Simulation summary

DFT (r2SCAN) gives La₂Au (C2/m) a width of hyperbolic range of 0.00 eV and a mean interband ε2 from 800 to 2500 nm of 53.
DFT (r2SCAN) gives Zr₄N₅ (I4/m) a width of hyperbolic range of 0.00 eV and a mean interband ε2 from 800 to 2500 nm of 7.4.
DFT (r2SCAN) gives LaPdSn₄ (Cmcm) a width of hyperbolic range of 0.00 eV and a mean interband ε2 from 800 to 2500 nm of 42.
r2SCAN+rVV10 predicts that Ca₅Bi₃O (I4/mcm) has a width of hyperbolic range of 0.49 eV and a mean interband ε2 from 800 to 2500 nm of 2.3.
DFT (r2SCAN) predicts that Sr2Pt3 (Immm) has a width of hyperbolic range of 0.00 eV and a mean interband ε2 from 800 to 2500 nm of 26.
DFT (r2SCAN) predicts that Ti4Mo3Zn (Pmmm) has a width of hyperbolic range of 0.00 eV and a mean interband ε2 from 800 to 2500 nm of 54.
DFT (r2SCAN) predicts that MgInGa (P-62m) has a width of hyperbolic range of 0.00 eV and a mean interband ε2 from 800 to 2500 nm of 79.
r2SCAN+rVV10 predicts that Ag₂InSiTe₄ (Fmm2) has a width of hyperbolic range of 0.78 eV and a mean interband ε2 from 800 to 2500 nm of 1.8.
DFT (r2SCAN) predicts that Sr₂PdIn₃ (Cm) has a width of hyperbolic range of 0.03 eV and a mean interband ε2 from 800 to 2500 nm of 37.
DFT (r2SCAN) gives Sc₅Cu₄Ag (P4/mmm) a width of hyperbolic range of 0.00 eV and a mean interband ε2 from 800 to 2500 nm of 22.
DFT (r2SCAN) predicts that TiTaZn (Cmme) has a width of hyperbolic range of 0.00 eV and a mean interband ε2 from 800 to 2500 nm of 46.
DFT (r2SCAN) gives YPdAl (Pnma) a width of hyperbolic range of 0.00 eV and a mean interband ε2 from 800 to 2500 nm of 37.
DFT (r2SCAN) predicts that La₂PtAu₃Sn₄ (P4̄m2) has a width of hyperbolic range of 0.00 eV and a mean interband ε2 from 800 to 2500 nm of 29.
DFT (r2SCAN) gives YbCo₂Si₂ (I4/mmm) a width of hyperbolic range of 0.00 eV and a mean interband ε2 from 800 to 2500 nm of 35.
DFT (r2SCAN) gives YRuZn (Pnma) a width of hyperbolic range of 0.00 eV and a mean interband ε2 from 800 to 2500 nm of 47.
DFT (r2SCAN) gives Ca3Mg (P4/mmm) a width of hyperbolic range of 0.00 eV and a mean interband ε2 from 800 to 2500 nm of 18.
DFT (r2SCAN) gives FeNiRh₂ (P4/mmm) a width of hyperbolic range of 0.00 eV and a mean interband ε2 from 800 to 2500 nm of 45.
DFT (r2SCAN) predicts that Ca₂Au₃In (Imm2) has a width of hyperbolic range of 0.00 eV and a mean interband ε2 from 800 to 2500 nm of 33.
DFT (r2SCAN) predicts that MgTiNb (P4/nmm) has a width of hyperbolic range of 0.00 eV and a mean interband ε2 from 800 to 2500 nm of 53.
DFT (r2SCAN) predicts that AcPt₃Zn₂ (P6/mmm) has a width of hyperbolic range of 0.00 eV and a mean interband ε2 from 800 to 2500 nm of 36.
DFT (r2SCAN) predicts that ScMg₃Zr₂ (C2/m) has a width of hyperbolic range of 0.00 eV and a mean interband ε2 from 800 to 2500 nm of 47.
DFT (r2SCAN) gives Sc6PdAl5 (Cmmm) a width of hyperbolic range of 0.00 eV and a mean interband ε2 from 800 to 2500 nm of 30.
DFT (r2SCAN) predicts that Zr4SbN2S (P-6m2) has a width of hyperbolic range of 0.00 eV and a mean interband ε2 from 800 to 2500 nm of 37.
DFT (r2SCAN) predicts that LiPt (P6̄m2) has a width of hyperbolic range of 1.56 eV and a mean interband ε2 from 800 to 2500 nm of 16.